Computed values

Calculations on SnO2:Mo (P42/mnm, 2.08% of Sn sites, [Mo] = 5.7×10²⁰ cm⁻³) (periodically repeated neutral dopants, lattice constants fixed at the undoped r2SCAN values, no SOC) with LAK on r2SCAN geometries (remark: not checked against measurements) yield a calculated mean energy of the second-lowest majority-spin Mo d level in the gap (above the valence band edge) of 2.14 eV, a calculated bottom of the second-lowest majority-spin Mo d level in the gap (above the valence band edge) of 2.14 eV, a calculated top of the second-lowest majority-spin Mo d level in the gap (above the valence band edge) of 2.14 eV, a filling of the second-lowest majority-spin Mo d level in the gap of 97 % and a share on Mo of the second-lowest majority-spin Mo d level in the gap of 71 %.